Simulation summary

FeLiCsS2 (space group Cmme, No. 67), substitutional arsenic on the sulfur site (AsS), site fraction 1/12 / r²SCAN+rVV10 / substitution energy 2.5 eV
Al5Ru8Ti3 (space group I4mm, No. 107), neutral aluminum vacancy (VAl) (site 5 of 5), 32-atom supercell, referenced to the pure elements / HSE06 (remark: doubtful: it includes the strain energy of another functional's geometry) / ΔEf 5.4 eV